* thermal ALD of Mo on Mo(110) from Mo((CH3)3CN)2Cl2, then SiH(CH3)3, doses: 10 Pa for 2 s then 100 Pa for 10 s, with 5 s purges: a mean-field microkinetic model on rev-vdW-DF2 (worse than guessing on published processes) (remark: this model missed its lab check; the model has no sink for the precursor's carbon, so any that stays limits growth; saturation is unsure, as dense layers rebuild the surface; no growth of Mo, with solid C favoured; that may be false, as this functional puts deposition too far uphill) net Mo loading per cycle at T = 300 °C 0.00 atoms/nm², net Mo loading per cycle at T = 400 °C 0.00 atoms/nm²
* MoSi2 film grown by thermal ALD from successive Mo(PF3)6, Si2Cl6 and H2 exposures, in that order, on Si-terminated tetragonal-phase MoSi2(112), doses: 10 Pa for 2 s then 100 Pa for 10 s then 100 Pa for 10 s, with 5 s purges: a mean-field microkinetic model on rev-vdW-DF2 (worse than guessing on published processes) (remark: this model missed its lab check; no growth of MoSi2; that may be false, as this functional puts deposition too far uphill) net Mo loading per cycle at T = 400 °C 0.00 atoms/nm², net Si loading per cycle at T = 400 °C 0.00 atoms/nm²
* thermally activated (plasma-free) ALD of Mo3Si on Mo3Si(110) with Si termination, half-cycles in the order MoCl5, SiH3N(CH3)2, doses: 10 Pa for 2 s then 100 Pa for 10 s, with 5 s purges: a mean-field microkinetic model on RPBE//rev-vdW-DF2 (worse than guessing on published processes) (remark: this model missed its lab check; some by-products' volatility is assumed; saturation is unsure, as dense layers rebuild the surface; etching; that may be false, as this functional puts deposition too far uphill; the amount may depend on the film's assumed reach; etching may be this functional's error) net Mo loading per cycle at T = 200 °C -1.1 atoms/nm², net Si loading per cycle at T = 200 °C -0.14 atoms/nm², net Mo loading per cycle at T = 300 °C -11 atoms/nm², net Si loading per cycle at T = 300 °C -3.8 atoms/nm², net Mo loading per cycle at T = 400 °C -11 atoms/nm², net Si loading per cycle at T = 400 °C -3.8 atoms/nm²